First-principles data

Q: What does MACE-MPA-0 (machine-learned potential) give for Mn_{Si}⁰ in WMn₂Si (P4/mmm) (32-atom supercell, referenced to the pure elements)?
A: The E_f is 0.87 eV.

Q: What does r²SCAN give for V_{Ti}⁰ in Mg₂ScTi₃S₈ (R-3m) (28-atom supercell, referenced to the pure elements)?
A: The E_f is 3.59 eV.

Q: What does MACE-MPA-0 (machine-learned potential) give for Sb_{Cu}⁰ in Cu₄InSb (F-43m) (24-atom supercell, referenced to the pure elements)?
A: The E_f is 1.16 eV.

Q: What does HSE06 give for a neutral N interstitial in CaPt3B (P-6m2) (30-atom cell, from the pure elements) (remark: doubtful: it includes the strain energy of another functional's geometry)?
A: The E_f is 2.35 eV.

Q: What does r²SCAN give for V_{P}⁰ in In₆P₂As₃Sb (P2/m) (24-atom supercell, referenced to the pure elements)?
A: The E_f is -0.01 eV.

Q: What does r²SCAN give for Teᵢ⁰ in La₅Zn₂Te (I4/mcm) (32-atom supercell, referenced to the pure elements) (remark: doubtful)?
A: The E_f is -1.69 eV.

Q: What does SevenNet-l3i5 (machine-learned potential) give for V_{N}⁰ (site 3 of 8) in In₆GaAlN₈ (Cm) (32-atom supercell, referenced to the pure elements)?
A: The E_f is 3.11 eV.

Task: estimate the PET-OMat-S (machine-learned potential) result for a neutral S vacancy (site 4 of 10) in Ta3NbMoS10 (R3m) (45-atom cell, from the pure elements) (remark: doubtful: it includes the strain energy of another functional's geometry).
Answer: E_f 3.05 eV